With PET-MAD-S 1.6 (machine-learned potential), we obtain for the silver thallium selenide AgTlSe2 (space group No. 166) (+2.4% biaxial strain in the (11-20) plane) a lowest optical phonon frequency at Γ (imaginary shown as negative) of 31.92 cm^-1.
With PBEsol, we obtain for Ga3AlP2As2 (space group No. 25) (at 0.5 GPa) a calculated smallest direct gap of 1.251 eV.
Calculations on IrCuAl4 (space group P4/mcc) with HSE06 yield an E_f of -0.41 eV per atom.
With PBE0, we obtain for Mg2SSe (space group No. 122) (-3% biaxial strain in the (001) plane, other dimensions held) a calculated energy band gap of 4.99 eV.
With r2SCAN, we obtain for BaAg2SiSe4 (space group No. 121) (+1.5% biaxial strain in the (001) plane) (remark: without LO-TO splitting) a highest phonon wavenumber at q = 0 (without LO–TO splitting) of 403 cm^-1.
Calculations on IrPtAl2 (space group Cmmm) with WC yield a mean density of states in a window of roughly ±0.2 eV centred on EF of 0.236 states/eV per atom and an average vF of 9.106 10⁵ m/s.
With PBEsol, we obtain for CoPt3Al4 (space group R3) (at 6 GPa) a volume of 13.4 Å³ per atom.
Calculations on intermetallic MgLuYAl (space group No. 216) with PBEsol yield an E_f of -0.27 eV per atom.